First-principles data

According to DFT-r2SCAN, GdAuO3 (space group Pbcm) has an energy separation to the next valence band of the same spin of 0.00 eV. According to r2SCAN shifted to the HSE06 gap with spin–orbit coupling, RbBiTeSe (space group R3m) has a refractive index n (λ → ∞) of 3.38, an ε∞ of 11.4, an optical constant n at 589 nm of 3.77, a long-wavelength Δn of 0.525, a birefringence at 589 nm of 0.214 and a direct absorption edge (α = 1 μm⁻¹) of 1.20 eV. At the r2SCAN+rVV10 level, Re6Cs4S13 (space group C2/c) shows an energy separation between the two highest valence bands of 0.07 eV. At the DFT-r2SCAN level, Hf4O (space group Cmce) shows an electric field gradient (EFG) Vzz at oxygen nuclei of 0.42 ×10²¹ V/m², an electric field gradient asymmetry η at the oxygen nucleus of 0.95, a magnitude of CQ(O) of 0.262 MHz and a frequency of the uppermost O NQR line of 0.070 MHz. At the DFT-r2SCAN level, GaPdLu (space group Pnma) shows an average QTAIM charge of Lu of 1.65 e, an average QTAIM charge of Pd of -1.40 e and an average QTAIM charge of Ga of -0.25 e. According to DFT-r2SCAN, CuNb2 (space group P4/nmm) has a volume-normalised absorption cross-section of a small spherical particle in water over 400–700 nm of 10 μm²/μm³ and a volume-normalised absorption cross-section of a small spherical particle in water over 700–1350 nm of 3.7 μm²/μm³. According to DFT-r2SCAN, IrRb2Cs2O4 (space group C2/m) has an E_above_hull of 0.0 meV atom⁻¹, a cohesive energy of the solid of 3.71 eV per atom, a mass per unit volume of 5.58 g cm⁻³ and a formation energy with SOC of -1.347 eV per atom. At the DFT-r2SCAN level, Au2Cu (space group I4/mmm) shows a g(EF) of 0.28 per eV per atom.